Simulation summary

Task: estimate the r²SCAN result for Ba3Cd4Ge2 (C2/m, #12).
Answer: ⟨d_NN⟩ (Cd site, 3-fold coordination) 2.833 Å

Q: What does rev-vdW-DF2 give for SnCdSeTe (P21/m)?
A: The ⟨d_NN⟩ (Cd site, 3-fold coordination) is 2.750 Å.

Q: What does r²SCAN give for La3Cd2Sn4 (C2/m, #12)?
A: The ⟨d_NN⟩ (Cd site, 3-fold coordination) is 2.801 Å.

Task: estimate the r2SCAN+D3(BJ) result for CdClI (C2/m).
Answer: ⟨d_NN⟩ (Cd site, 3-fold coordination) 2.682 Å